We ran r2SCAN on r2SCAN+rVV10 geometries on a surface Hf atom (bonded to 6 O, and to O of the adsorbate; 2.0 Å below the adsorbate-free surface's top heavy atom) beside the adsorbed product of the step O-HfI3* + H2O → O-HfI2(OH)* + HI (earlier: HfI4 binds at O-H and loses I as HI) on hydroxylated monoclinic HfO2(-111) surface (2.3 terminal OH/nm², 2.3 bridging OH/nm²) (coverage 0.76 × 10¹⁴ cm⁻²) (remark: the product may have lower forms) and found that its Bader charge on Hf in the ground state is 2.65 e and its atoms-in-molecules (AIM) charge on Hf with the core vacancy present and its charge counted is 2.79 e.